* Pt₇La₃B₂ (space group R3̄m): r2SCAN interband ε2 (0.5 eV) 54, interband ε2 (0.75 eV) 41, interband ε2 (1 eV) 32, interband ε2 (1.25 eV) 27, interband ε2 (1.5 eV) 26, interband ε2 (2 eV) 21
* ordered LaPd₂Ge₀.₅Si₁.₅ (space group P4̄m2): r2SCAN interband ε2 (3 eV) 6.5, interband ε2 (5 eV) 7.2
* CoMgLa₂ (space group P4/mmm): r2SCAN interband ε2 (0.5 eV) 41, interband ε2 (0.75 eV) 32, interband ε2 (1 eV) 29, interband ε2 (1.25 eV) 22, interband ε2 (1.5 eV) 20, interband ε2 (2 eV) 20
* Ca3Au2Ga4 (space group C2/m): r2SCAN interband ε2 (3 eV) 7.4, interband ε2 (5 eV) 6.4
* Bi₂Sn₃PdCa₃ (space group P6̄2m): r2SCAN+rVV10 interband ε2 (3 eV) 13, interband ε2 (5 eV) 7.9
* Pd₂Ti₃Si₃ (space group Cmcm): r2SCAN interband ε2 (0.5 eV) 46, interband ε2 (0.75 eV) 43, interband ε2 (1 eV) 34, interband ε2 (1.25 eV) 29, interband ε2 (1.5 eV) 27, interband ε2 (2 eV) 19
* Y2IrAg (space group P4/mmm): r2SCAN interband ε2 (0.5 eV) 48, interband ε2 (0.75 eV) 29, interband ε2 (1 eV) 11, interband ε2 (1.25 eV) 8.7, interband ε2 (1.5 eV) 9.6, interband ε2 (2 eV) 7.7
* NiTaSi (space group P2₁/m): r2SCAN interband ε2 (0.5 eV) 60, interband ε2 (0.75 eV) 38, interband ε2 (1 eV) 28, interband ε2 (1.25 eV) 26, interband ε2 (1.5 eV) 25, interband ε2 (2 eV) 21
* BiPd₂Ba₂ (space group Immm): r2SCAN+rVV10 interband ε2 (0.5 eV) 25, interband ε2 (0.75 eV) 13, interband ε2 (1 eV) 14, interband ε2 (1.25 eV) 12, interband ε2 (1.5 eV) 10, interband ε2 (2 eV) 13
* YAu2Si (space group Cmcm): r2SCAN interband ε2 (0.5 eV) 35, interband ε2 (0.75 eV) 20, interband ε2 (1 eV) 17, interband ε2 (1.25 eV) 17, interband ε2 (1.5 eV) 17, interband ε2 (2 eV) 19
* La2Pd4Ge3Si (space group P-4m2): r2SCAN interband ε2 (0.5 eV) 67, interband ε2 (0.75 eV) 41, interband ε2 (1 eV) 27, interband ε2 (1.25 eV) 21, interband ε2 (1.5 eV) 17, interband ε2 (2 eV) 11
* AgPt₁₂Sb₃ (space group P4/mmm): r2SCAN interband ε2 (3 eV) 20, interband ε2 (5 eV) 7.6